Simulation summary

crystal, symmetry, method, remark, magnetization M [μB per atom]
Gd₃BiMo₆O₂₄ (gadolinium bismuth molybdenum oxide), P1, DFT (r2SCAN), the magnetic order is undecided, 0.62